r2SCAN+rVV10 run on rutile-type TiO2(110) fluorinated to 5.2 terminal F and 5.2 bridging F per square nanometer, etch step *TiF + *O + HF(g) + HF(g) → *TiF-F + *O-H + HF(g) (HF splitting its H-F bond over TiF and O, with a second HF as the proton's relay), 1.15 nm² surface cell (remark: not checked against measurements; sensitive to the slab's thickness; the surface is metastable, as it has a lower form) finished: E_coads of both molecules before reaction (negative if bound) = -0.74 eV, overall reaction energy, separated reactants to separated products = 0.62 eV, reaction energy to the adsorbed products, referenced to the separated reactants, excluding desorption = 0.21 eV
ωB97M-V//r2SCAN+rVV10 run on Si(100)-(2×1) passivated with one H per dimer atom (two per dimer), etch step (*Ge)2(*GeH)SiF + HF(g) + H2O(g) → (*Ge)(*GeH)SiF2 + *GeH + H2O(g) (HF breaking the Si-Ge back bond, with H2O as the proton's relay; Ge in place of three of the site's Si neighbours), 1.18 nm² surface cell (remark: not checked against measurements) finished: E_coads of both molecules before reaction (negative if bound) = -0.85 eV, overall reaction energy, separated reactants to separated products = -0.73 eV, reaction energy to the adsorbed products, referenced to the separated reactants, excluding desorption = -1.10 eV, energy to desorb the gaseous product = 0.37 eV
RPBE//r2SCAN+rVV10 run on NH2/OH/NH-terminated a-Si2N2O (1.7, 3.4 and 3.4 groups/nm², respectively), etch step (*NH)2(*O)SiF + HF(g) + NH3(g) → (*NH)(*O)SiF2 + *NH2 + NH3(g) (HF breaking the Si-N back bond, with NH3 as the proton's relay), 1.18 nm² cell, at the silicon atom that initially has bonds of 1.59 Å to fluorine, 1.64 Å to oxygen and 1.69 and 1.71 Å to nitrogen and loses the 1.71 Å bond (remark: not checked against measurements; one patch of a glass that a learned potential made; one site of one small amorphous model; the surface is metastable, as it has a lower form) finished: E_coads (both molecules before reaction, negative when bound) = -0.72 eV
HSE06-D3(BJ)//r2SCAN+rVV10 with a CCSD(T) cluster correction run on (0001)-oriented β-Si3N4 covered by NH2 and NH species at respective areal densities of 6.0 and 6.0 per nm², etch step (*N)2(*NH)SnF + HF(g) + H2O(g) → (*N)2SnF2···*NH2 + H2O(g) (HF adding across the Sn-N back bond (to *NH), with H2O as the proton's relay; Sn in place of the reacting Si atom), 1.50 nm² surface cell (remark: not checked against measurements) finished: E_coads (both molecules before reaction, negative when bound) = -1.19 eV, overall reaction energy (isolated reactants to isolated products) = -1.02 eV, E(adsorbed products) − E(separated reactants) = -1.47 eV, E_des of the gaseous product = 0.44 eV
ωB97M-V//r2SCAN+rVV10 run on OH-terminated a-SiO2, 4.1 OH/nm², etch step (*O)3Si(OH) + HF(g) + HF(g) → (*O)3SiF + HF(g) + H2O(g) (HF replacing OH, with a second HF as the proton's relay), at one SiO₄ unit with initial-state Si–O distances of 1.60, 1.63, 1.64 and 1.64 Å, lateral cell area 1.45 nm² (remark: not checked against measurements; one patch of a glass that a learned potential made; one site of one small amorphous model; the surface is metastable, as it has a lower form) finished: E_coads of both molecules before reaction (negative if bound) = -1.15 eV, overall reaction energy, separated reactants to separated products = -0.27 eV, reaction energy to the adsorbed products, referenced to the separated reactants, excluding desorption = -1.47 eV, co-desorption energy of the two gaseous products = 1.20 eV
rev-vdW-DF2//r2SCAN+rVV10 run on Ge(100)(2×1) with two H atoms per dimer (one on each Ge), etch step (*Ge)2(*GeH)GeH + H2O(g) + H2O(g) → (*Ge)2(*GeH)Ge(OH) + H2(g) + H2O(g) (H2O replacing H, with a second H2O as the proton's relay), 1.28 nm² surface cell (remark: not checked against measurements) finished: E_coads (both molecules before reaction, negative when bound) = -0.59 eV, overall reaction energy (isolated reactants to isolated products) = -0.04 eV, E(adsorbed products) − E(separated reactants) = -0.59 eV, energy to remove the two co-adsorbed product molecules to the gas phase = 0.55 eV
HSE06-D3(BJ)//r2SCAN+rVV10 run on H-terminated Si0.5Ge0.5(100)-(2×1) with one H per dimer atom, etch step (*GeH)(*Si)2SiF + HF(g) + H2O(g) → (*GeH)(*Si)SiF2 + *SiH + H2O(g) (HF breaking the Si-Si back bond, with H2O as the proton's relay), 1.22 nm² surface cell, reaction at Si breaking its 2.36 Å bond, initial-state bond distances 1.62 Å (F), 2.35 Å (Si), 2.36 Å (Si) and 2.46 Å (Ge) (remark: not checked against measurements; one random arrangement of the alloy) finished: E_coads (both molecules before reaction, negative when bound) = -0.84 eV, overall reaction energy (isolated reactants to isolated products) = -0.75 eV, E(adsorbed products) − E(separated reactants) = -1.06 eV, E_des of the gaseous product = 0.31 eV
RPBE//r2SCAN+rVV10 run on fluorinated monoclinic HfO2(-111), with 18.3 F per nm², etch step *HfF5 + *O + HF(g) + HF(g) → *HfF5-F + *O-H + HF(g) (HF splitting its H-F bond over HfF5 and O, with a second HF as the proton's relay), 1.31 nm² cell (remark: not checked against measurements; the surface is metastable, as it has a lower form) finished: E_coads of both molecules before reaction (negative if bound) = -0.05 eV
r2SCAN+rVV10 run on H-covered 4H-SiC(0001) with one adatom bound to each topmost Si, etch step (*C)3SiH + H2O(g) + H2O(g) → (*C)3Si(OH) + H2(g) + H2O(g) (H2O replacing H, with a second H2O as the proton's relay), 0.98 nm² surface cell (remark: not checked against measurements; on the hexagonally stacked one of this polytype's two terraces) finished: E_coads (both molecules before reaction, negative when bound) = -0.47 eV, overall reaction energy (isolated reactants to isolated products) = -0.97 eV, E(adsorbed products) − E(separated reactants) = -1.26 eV, energy to remove the two co-adsorbed product molecules to the gas phase = 0.30 eV
r2SCAN+rVV10 run on AlN(0001) (top-layer Al sites: 75% Al-NH2, 25% Al-NH3), etch step *Al + *NH2 + HF(g) + H2O(g) → *Al-F + H2O(g) + NH3(g) (HF turning NH2 into NH3, with H2O as the proton's relay), 1.00 nm² surface cell (remark: not checked against measurements; the polar slab has an unscreened field) finished: E_coads (both molecules before reaction, negative when bound) = -1.13 eV, overall reaction energy (isolated reactants to isolated products) = -1.71 eV, E(adsorbed products) − E(separated reactants) = 0.14 eV
HSE06-D3(BJ)//r2SCAN+rVV10 run on OH-terminated a-Al2O3, 7.2 OH/nm², etch step *Al + *OH + HF(g) + HF(g) → *Al-F + HF(g) + H2O(g) (HF turning OH into H2O, with a second HF as the proton's relay), 1.11 nm² surface cell (remark: not checked against measurements; one patch of a glass that a learned potential made; other bonds change too; the surface is metastable, as it has a lower form) finished: E_coads of both molecules before reaction (negative if bound) = -1.61 eV